DFT results

revPBE+D3(BJ) run on orthorhombic SnZnN2 in Pna2_1 finished: E_form = -0.13 eV/atom